DFT results

Crystal & Symmetry & System & Theory & Remark & Electron affinity χ [eV] \\
\hline
rhombohedral ScSbSeTe2 & No. 160 & sheet, 2 monolayers & LDA & doubtful & 4.07 \\
InAlN2 & - & (010) film, about 12 Å thick (on the ordered crystal's own axes), with Y for the outermost In & HSE06@PBE & - & 1.92 \\